Computed values

r2SCAN with semicore states gives the 12 Zn atoms in a-InZnO (In:Zn = 5:1) (defect-free, quenched sample 5) (remark: such values missed their lab check; a learned potential made the glass) a mean absolute C_Q(⁶⁷Zn) (all sites) of 20.1 MHz, a mean absolute ⁶⁷Zn quadrupolar coupling constant C_Q over the 9 sites coordinated by 4 O atoms of 21.6 MHz and a mean absolute ⁶⁷Zn quadrupolar coupling constant C_Q over the 3 sites coordinated by 5 O atoms of 15.5 MHz.